Calculated properties

formula  case  functional  remark  result
O$_2$ adsorbed on Ru(0001) precovered with 1 ML H in fcc hollows  0.99 intact molecules per nm²  r²SCAN+rVV10  not checked against measurements; at best metastable, as a reacted form is lower in r2SCAN+rVV10; a bond of the surface opens  adsorption energy (negative if bound) -0.64 eV
MoCl5 adsorbed on α-cristobalite SiO2(101) with 2.4 OSiMe3 and 2.4 OH per nm²  coverage 0.61 per nm², intact  RPBE-D3//r²SCAN+rVV10  not checked against measurements; distant slab atoms move, so it may depend on the cell's size; one of several forms of this termination  adsorption energy (negative if bound) -0.45 eV
PH3 adsorbed on bare GaN(10-10)  coverage 1.01 per nm², intact  HSE06-D3//r²SCAN+rVV10  not checked against measurements  adsorption energy (negative if bound) -1.12 eV
HCl on Cl-precovered Mo(321) (9.0 Cl/nm²)  surface cell area 1.11 nm²  r²SCAN+rVV10//rev-vdW-DF2  the same calculation in rev-vdW-DF2 missed its lab check on clean surfaces  adsorption energy E$_{ads}$ (negative = bound) -0.23 eV
Zr(NEtMe)4 adsorbed on fluorinated α-Al2O3(0001), with 15.3 bridging F per nm²  0.73 intact molecules per nm²  ωB97M-V//r²SCAN+rVV10  not checked against measurements  adsorption energy (negative if bound) -0.78 eV
Si(nPr)(OMe)3 adsorbed on Si(100)-(2×1), with one H on each dimer atom  0.42 intact molecules per nm²  rev-vdW-DF2//r²SCAN+rVV10  not checked against measurements  adsorption energy (negative if bound) -0.49 eV
HfCp(NMe2)3 adsorbed on fluorinated monoclinic HfO2(001), with 7.6 bridging F per nm²  0.95 intact molecules per nm²  rev-vdW-DF2//r²SCAN+rVV10  not checked against measurements; one of several forms of this termination; the surface is metastable, as it has a lower form  adsorption energy (negative if bound) -1.64 eV
HBr on the Al-terminated (110) surface of Al$_3$Ti  -  rev-vdW-DF2  this method missed its lab check  adsorption energy E$_{ads}$ (negative = bound) -0.28 eV
Ir(EtCp)(cod) adsorbed on Ir(111) precovered with 3.7 NH per nm²  1.61 nm² cell, cod: 1,5-cyclooctadiene  rev-vdW-DF2  this method missed its lab check on clean surfaces; the search may have missed a lower arrangement of the layer  adsorption energy E$_{ads}$ (negative = bound) -1.13 eV
SiH2(NHtBu)2 adsorbed on bare Ge(100), with buckled dimers (p(2×2))  0.39 intact molecules per nm²  r²SCAN+rVV10  this method missed its lab check  adsorption energy (negative if bound) -1.37 eV
NF3 adsorbed on bare Rh(111)  coverage 1.01 per nm², intact  r²SCAN+rVV10  this method missed its lab check; at best metastable, as a reacted form is lower in r2SCAN+rVV10  adsorption energy (negative if bound) -0.61 eV
pyridine adsorbed on β-Si3N4(0001) with 6.0 OH and 6.0 NH per nm²  0.67 intact molecules per nm²  HSE06-D3//r²SCAN+rVV10  not checked against measurements; the surface is metastable, as it has a lower form  adsorption energy (negative if bound) -0.83 eV
CH$_2$CCHCCH adsorbed on the Ni/Si-terminated NiSi(111) surface  -  r²SCAN+rVV10//rev-vdW-DF2  the same calculation in rev-vdW-DF2 missed its lab check  adsorption energy E$_{ads}$ (negative = bound) -4.87 eV; ΔE$_{form}$ (ref. CH$_4$(g) and H$_2$(g)) 5.47 eV
AlMe2Cl adsorbed on fluorinated anatase TiO2(101), with 5.2 terminal F and 5.2 bridging F per nm²  coverage 0.86 per nm², intact  RPBE-D3//r²SCAN+rVV10  not checked against measurements; counts from the monomer, though the vapour can be largely dimers; a bond of the surface opens  adsorption energy (negative if bound) -0.54 eV
H$_2$S on 4H-SiC(0001) terminated by one H atom per surface Si atom  1.02 intact molecules per nm²  ωB97M-V//r²SCAN+rVV10  not checked against measurements  adsorption energy (negative if bound) -0.14 eV
SiH2(NMe2)2 adsorbed on TiN(111), with a full layer of NH in the places of the next N  1.08 intact molecules per nm²  vdW-DF2  not checked against measurements; an idealized termination  adsorption energy (negative if bound) -0.50 eV
hexafluoroacetylacetone (enol) adsorbed on bare Si0.5Ge0.5(100), with buckled dimers (p(2×2))  0.82 intact molecules per nm²  RPBE-D3//r²SCAN+rVV10  the same calculation in r2SCAN+rVV10 missed its lab check; one random arrangement of the alloy  adsorption energy (negative if bound) -1.68 eV
Mo(C$_6$H$_6$)$_2$ on the diamond (100) (2×1) reconstructed surface with each dimer atom capped by one H  0.99 intact molecules per nm²  HSE06-D3//r²SCAN+rVV10  not checked against measurements  adsorption energy (negative if bound) -0.54 eV
CO on Si-terminated hexagonal MoSi$_2$(10-11)  -  RPBE//rev-vdW-DF2  the same calculation in rev-vdW-DF2 missed its lab check  adsorption energy E$_{ads}$ (negative = bound) -0.96 eV; formation energy (gas-phase references: CH$_4$, H$_2$O, H$_2$) 1.76 eV
NO on pristine cubic (bixbyite) Y$_2$O$_3$(111)  0.52 intact molecules per nm²  RPBE-D3//r²SCAN+rVV10  not checked against measurements  adsorption energy (negative if bound) -0.47 eV